antiparallel bilayer of WS2 on MoS2 sliding from AbA BaB to AbA CbC stacking, stacking listed bottom to top, anions in uppercase, layers strained to a common in-plane lattice constant / optB86b-vdW (remark: not checked against measurements) / maximum interlayer shear stress τ_max (from AbA BaB stacking) 570 MPa
parallel bilayer of GaSe-type AlSe on SnS2 sliding from AbC AbbA to AbC BccB stacking, stacking listed bottom to top, anions in uppercase, layers strained to a common in-plane lattice constant / LDA (remark: not checked against measurements) / peak interlayer shear stress (out of AbC AbbA stacking) 364 MPa
bilayer of PtSSe (S-Pt-Se from the bottom) sliding from AbC AcB to AbC BaC stacking, site order: bottom to top, uppercase = anion / LDA (remark: not checked against measurements) / interlayer shear strength τs out of AbC BaC stacking 855 MPa
R-type 2L-MoS2 in a sliding-induced stacking transition from AbA BcB to AbA CaC, vertical pressure Pz = 8 GPa, site labels in bottom-up order, uppercase anions / optB86b-vdW (remark: not checked against measurements) / critical shear stress for interlayer sliding 1890 MPa
HfSSe (S-Hf-Se from the bottom) on ZrS2 bilayer sliding from AbC AcB to AbC BaC stacking, stacking listed bottom to top, anions in uppercase, layers strained to a common in-plane lattice constant / LDA (remark: not checked against measurements) / interlayer shear strength τs out of AbC AcB stacking 238 MPa